With HISS, we obtain for a neutral vacancy on the lithium sublattice in lithium copper manganese selenide LiCu₃MnSe₄ [P4̄3m, cubic] (calculated in a cell of 36 atoms) a total magnetization of the cell of 11 μ_B and a largest local magnetic moment (spin contribution) of 4.117 μ_B.
Calculations on neutral tantalum on the tellurium site (next to 3 Cu and 1 Ta) in copper tantalum vanadium telluride Cu₆TaVTe₈ [P4̄m2, tetragonal] (calculated in a cell of 32 atoms) with r2SCAN yield a total magnetization of the cell of 1.002 μ_B and a largest local magnetic moment (spin contribution) of 0.594 μ_B.
Calculations on a niobium dopant on a scandium site in hexagonal delafossite ScCuO₂ (1-in-8 replacement) with r2SCAN+rVV10 yield a total magnetization of the cell of 2 μ_B and a largest local magnetic moment (spin contribution) of 1.067 μ_B.
With PBEsol+SOC, we obtain for a silver dopant on a magnesium site in K₂MgC₂O₆ [R3̄m, rhombohedral] (1-in-4 replacement) (remark: doubtful: the moment doesn't fit the electron count, so bands are partly filled on this k-mesh) a total magnetization of the cell of 0.724 μ_B, a largest local magnetic moment (spin contribution) of 0.276 μ_B and a highest atom-resolved orbital moment mL in absolute value of 0.150 μ_B.
Calculations on a lanthanum dopant on a zirconium site in ZrNbO₄F [P222₁, orthorhombic] (1-in-4 replacement) with r2SCAN yield a total magnetization of the cell of 1 μ_B and a largest local magnetic moment (spin contribution) of 0.130 μ_B.
With rVV10, we obtain for a phosphorus dopant on an oxygen site (1-fold site) in SeO₂ (selenium dioxide) [P2₁2₁2₁, orthorhombic] (1-in-16 replacement) a total magnetization of the cell of 1 μ_B and a largest local magnetic moment (spin contribution) of 0.493 μ_B.
Calculations on a mercury dopant on a gold site in CsAuNH₃ [C2/c, monoclinic] (1-in-8 replacement) with PBEsol (remark: doubtful) yield a total magnetization of the cell of 0.331 μ_B and a largest local magnetic moment (spin contribution) of 0.023 μ_B.
With rVV10, we obtain for a hafnium dopant on a niobium site in palmierite-type Ba₃Nb₂O₈ (1-in-4 replacement) a total magnetization of the cell of 1.001 μ_B and a largest local magnetic moment (spin contribution) of 0.193 μ_B.
With r2SCAN, we obtain for an aluminum dopant on a cobalt site (next to 6 Co, 3 Cu and 3 Ni) in Co-Ni-Cu compound Co₄NiCu [R3, rhombohedral] (1-in-16 replacement) (remark: doubtful) a total magnetization of the cell of 29.4 μ_B.
With r2SCAN+rVV10, we obtain for neutral interstitial cesium in cesium potassium cobalt oxide CsK₂CoO₂ [I4/mmm, tetragonal] (calculated in a cell of 30 atoms) a total magnetization of the cell of 9.018 μ_B and a largest local magnetic moment (spin contribution) of 1.782 μ_B.
With BEEF-vdW, we obtain for a neutral Se vacancy (next to 2 Mg, 3 Na and 1 Zr) in Na2MgZrSe4 [P2/m] (32-atom cell) a total magnetization of the cell of 0.001 μ_B and a largest local magnetic moment (spin contribution) of 0.000 μ_B.
Calculations on an iron dopant on a tantalum site in Ta₂O₅ (tantalum pentoxide) [Cmmm, orthorhombic] (1-in-8 replacement) with HLE17 yield a total magnetization of the cell of 5.008 μ_B and a largest local magnetic moment (spin contribution) of 3.202 μ_B.